a-InGaZnO (In:Ga:Zn = 5:1:6), O atom (bonded to 1 In and 3 Zn; 3.91 Å from the defect) at an O vacancy holding one H (charge +1; as H on metal; the missing O was bonded to 2 In and 2 Zn; nearest metals Zn at 2.2 Å, In at 2.2 Å, Zn at 2.6 Å, Zn at 2.6 Å and In at 2.7 Å)
functional: r²SCAN
remark: not checked against measurements; a learned potential made the glass; without the cell's charged background, about 0.2 eV higher per unit of positive charge; with the core hole its sign may differ
initial-state ΔBE(O 1s) vs. the O mean in the defect-free film: 0.36 eV
ΔE$_B$(O 1s, initial state) with respect to the same site in the defect-free cell: 0.21 eV

HfCl$_2$ + NH$_3$ dissociation channel of the isolated HfCl$_2$(NH$_3$) molecule
functional: r2SCAN-D4//ωB97X-D3(BJ)
remark: not checked against measurements
bond dissociation energy at 0 K: 0.93 eV

[TeF$_5$]⁻ dissolved in water, distorted square pyramidal, S = 0
functional: ωB97M-V/SMD//B3LYP-D4 with no outer waters
IAO charge on Te: 2.32 e
mean q$_{IAO}$ per F ligand: -0.66 e

freestanding ($\bar{1}$01)-oriented monoclinic ZrO$_2$ (P21/c) thin film with a thickness of 8 cation layers, without adsorbed species
functional: r2SCAN+rVV10
remark: the same calculation in HSE06 missed its lab check; the k-mesh can miss a band edge
ionisation energy from the bulk band edge (mean of both faces): 6.67 eV

O-deficient site (V_O) with 2 H added, close to the a-Al$_2$O$_3$/a-InGaZn$_4$O$_7$ interface, a-Al$_2$O$_3$ side of interface 1, d = 5.2 Å
functional: r²SCAN
remark: one site in one model; a nearby site is lower; a lower state of another sort isn't counted; includes a wider rearrangement of the stack; a lower structure may be missing; the passivant doesn't stay bonded at the defect; an unsure charge correction; not checked against measurements
binding energy (positive if bound) relative to 2 separate atoms of interstitial H 4.5 Å into the amorphous Al$_2$O$_3$, Fermi level at the VBM of amorphous InGaZn$_4$O$_7$: -1.39 eV
binding energy (positive if bound) relative to 2 separate atoms of interstitial H 4.5 Å into the amorphous Al$_2$O$_3$, Fermi level at mid-gap of amorphous InGaZn$_4$O$_7$: -1.39 eV
E$_{bind}$ (>0 if bound) with respect to 2 separate H_i at 4.5 Å inside a-Al$_2$O$_3$, E$_F$ at the a-InGaZn$_4$O$_7$ conduction-band minimum: -1.39 eV

silicon-doped Hf$_{0.5}$Zr$_{0.5}$O$_2$, antipolar orthorhombic phase (Pbca), dopant concentration 6.25% of cation sites, Hf$_{15}$Zr$_{15}$Si$_2$O$_{64}$ SQS supercell, one configuration, matched to the polar phase's (111) plane at -3% biaxial strain, own lowest-energy orientation
functional: GGA-PBEsol
remark: not checked against measurements
short lattice constant of the pseudocubic cell: 4.949 angstrom
length of the middle pseudocubic axis: 5.003 angstrom
longest pseudocubic lattice constant: 5.157 angstrom

gaseous MoCl4(NCMe)2, name: bis(acetonitrile)tetrachloromolybdenum
functional: ωB97X-D3(BJ)
net atomic charge of molybdenum in the Hirshfeld scheme: 0.58 e
Hirshfeld charge on each Cl atom: -0.28 e
Hirshfeld charge on each acetonitrile ligand: 0.27 e
unpaired spin population on molybdenum from Hirshfeld analysis: 1.54
unpaired spin population on each chlorine from Hirshfeld analysis: 0.08
Hirshfeld spin population on each acetonitrile ligand: 0.07

H_i defect in amorphous In-Ga oxide, cation ratio In:Ga = 1:5, simulation cell of 180 atoms, sample ID 4
functional: HSE06
remark: a learned potential made the glass; the activation energy is too high, to judge by measurements
long-range E$_m$ from the lowest-energy site in the +1 charge state: 1.46 eV